Calculated properties

| formula | theory | remark | log10(k∞/s⁻¹) at 400 °C |
|---|---|---|---|
| gas-phase reaction B(OtBu)3 → B(OH)(OtBu)2 + Me2C=CH2 | transition-state theory on r²SCAN-D4//PBE0-D3(BJ) | not checked against measurements | -2.4 |